First-principles data

## CeIn$_4$Pd (Cmcm)
DFT-r2SCAN results
ρ$_{calc}$: 8.21 g/cm^3
formation energy ΔE$_{cp}$ relative to the most competing phases: -1 meV atom⁻¹
crystal binding energy relative to isolated atoms: 3.54 eV/atom
density of states at the Fermi level: 0.36 per eV per atom

## Er3AsS2 (P-3m1)
DFT-r2SCAN results
heat of formation: -2.1 eV/atom

## Rb2IrN2 (P-3m1)
DFT-r2SCAN results
ρ$_{calc}$: 5.11 g/cm^3
formation energy ΔE$_{cp}$ relative to the most competing phases: 91 meV atom⁻¹
density of states at the Fermi level: 0.19 per eV per atom

## V8O (P-1)
r2SCAN+rVV10 results
heat of formation: -0.5 eV/atom

## Ruddlesden-Popper Mo$_2$O$_7$Sr$_3$(001)
DFT-r2SCAN results
surface energy per unit area: 0.8 J m-2

## Zr3O (R-3c), (11-23) surface
DFT-r2SCAN results
surface energy per unit area: 1.8 J m-2

## Cu$_5$Li$_2$O$_{14}$Si$_4$ (P$\bar{1}$)
Boltzmann equation in r2SCAN+U results
remark: without scattering by spins
lattice thermal conductivity anisotropy κ$_{max}$/κ$_{min}$ at 300 K (r2SCAN+U, BTE): 2.75
lowest directional κ$_L$ at 300 K (r2SCAN+U, phonon BTE): 2.18 W m-1 K-1
κ$_l$,avg at T = 300 K from r²SCAN+U: 4.36 W m-1 K-1

## Li5AsS4Br2 (No. 38)
r2SCAN with independent particles and HSE06's gap, at long wavelengths results
IPA birefringence Δn(0) in the static limit: 0.055
independent-particle refractive index in the long-wavelength limit: 2.03

## PdSe (palladium(II) selenide) (P4$_2$/m)
r2SCAN+rVV10 results
heat of formation: -0.4 eV/atom

## AuSe$_4$Sn$_5$ (I4/mmm)
r2SCAN+rVV10 results
heat of formation: -0.4 eV/atom

## AgAu$_5$Si (P4/mmm)
rev-vdW-DF2 results
cell volume per atom: 18 Å³/atom

## RbKSbF5 (Cmcm)
HSEsol results
heat of formation: -2.7 eV/atom